## AgAlSSe (Cc), (010) surface, 8.2 Å film
LDA results
VBM depth below vacuum: 5.97 eV

## MoWSe2Te2 (Pmn21), two-dimensional crystal, 1-layer slab
PBE+D3(BJ) results
heat of formation: -0.20 eV/atom

## (110)-oriented B2 AgSc surface, slab thickness = 12.2 Å
r2SCAN+rVV10 results
work function: 3.78 eV

## NbVCN (R3m), chlorine-on-carbon substitution, 1 out of 7
r2SCAN results
mean density of states in a window of roughly ±0.4 eV centred on EF: 0.553 states/eV per atom

## CuZnAl4 (I422), (100) surface, 6.2 Å film
PBE results
mean nearest-neighbor separation: 2.525 Å
geometric slab thickness excluding atomic radii: 4.524 Å
shortest nearest-neighbor distance: 2.510 Å

## Al2InBP4 (P3m1)
r2SCAN results
length of lattice vector a: 3.774 Å
lattice constant c: 12.68 Å
mass per unit volume: 3.223 g/cc
mean nearest-neighbor separation: 2.254 Å
shortest nearest-neighbor distance: 1.987 Å

## (100)-oriented AlFeF5 surface (Immm), slab thickness = 9.0 Å
RPBE results
conduction band minimum below the vacuum level: 3.72 eV

## (100)-oriented IrSbTe surface (Pca21), slab thickness = 9.6 Å
PBE results
conduction band minimum below the vacuum level: 4.62 eV

## SnGeSSe3 (Cm), sheet, 1 layer
r2SCAN+D3(BJ) results
remark: doubtful
conduction band minimum below the vacuum level: 5.70 eV

## Al3CuHf2 (Cm)
MACE-MPA-0 (machine-learned potential) results
remark: without LO-TO splitting
ω_max(Γ): 398 cm⁻¹

## Ti2TaSi3C6 (P3m1)
PBEsol results
remark: doubtful
mean density of states in a window of roughly ±0.4 eV centred on EF: 0.181 states/eV per atom

## Zn4S3Se (P3m1), neutral S vacancy (site 3 of 3), 32-atom cell
r2SCAN+rVV10 results
computed maximum bandgap in the neighbourhood of the Fermi energy: 1.437 eV
computed E_LUMO − E_HOMO: 1.437 eV

## Ga7InAs7Se (P1), close dopant pair
PBEsol results
pair interaction energy E_int (negative values indicate attraction): 0.108 eV

## (001)-oriented B1 yttrium monobismuthide surface, slab thickness = 9.4 Å
r2SCAN results
mean density of states in a window of roughly ±0.2 eV centred on EF: 0.088 states/eV per atom

## (11-20)-oriented ordered ZnS0.25Se0.75 surface (R3m), slab thickness = 9.8 Å
PBEsol results
computed smallest valence-to-conduction band gap at the same k-point: 1.917 eV

## LaIn3 (Pm-3m), neutral In vacancy, 32-atom cell, La-rich
PBEsol results
remark: doubtful: it includes the strain energy of another functional's geometry
defect formation energy: 0.99 eV

## YB4 (P4/mbm), (100) surface, 10.6 Å film
PBE results
work function: 3.73 eV
experiment: YB4 (phase not stated): work function 3.45 eV (1890 K, effective work function, approximate, thermionic emission)

## β-gallium monosulfide (P63/mmc), two-dimensional crystal, 3L
LDA results
conduction band minimum below the vacuum level: 4.16 eV

## Sn2AgAu, (10-10)-oriented slab, thickness ≈ 7 Å
LDA results
mean density of states in a window of roughly ±0.2 eV centred on EF: 0.555 states/eV per atom

## (110)-oriented Co2MoTa3 surface (Fmm2), slab thickness = 6.4 Å
EAM (force field) results
surface energy σ: 2.26 J m⁻²

## galena (PbS) (Fm-3m), (110) surface, 10.4 Å film
r2SCAN results
conduction band minimum below the vacuum level: 4.19 eV
experiment: PbS (Fm-3m): electron affinity 4.6 eV (300 K)

## (11-20)-oriented AlYScN3 surface (P3m1), slab thickness = 9.5 Å
PBE results
remark: doubtful: it includes the strain energy of another functional's geometry
surface energy σ: 1.83 J m⁻²

## (001)-oriented ScBN2 surface (C2/m), slab thickness = 9.9 Å
PBE results
mean nearest-neighbor separation: 1.657 Å
geometric slab thickness excluding atomic radii: 7.779 Å
shortest nearest-neighbor distance: 1.427 Å

## (11-20)-oriented platinum diarsenide surface (P-3m1), slab thickness = 9.0 Å
PBE results
surface energy σ: 0.73 J m⁻²